Compound & Symmetry & Case & Theory & Remark & ⁹¹Zr isotropic hyperfine coupling constant [MHz] \\
\hline
monoclinic ZrO$_{2}$ & P2$_{1}$/c & V$_\text{O}$–Nb$_\text{Zr}$ center, charge 0, spin 1/2, on the O site with 4 Zr at a mean 2.21 Å, about C1 symmetry, nucleus: Zr with 7 O at 2.05 to 2.28 Å, 3.41 Å from the atom with the most spin & DFT-HSE06 & hardly checked against measurements for such a metal; the isotropic part is numerically unsure by about 3 MHz; the isotropic part lacks core polarization & -9.00 \\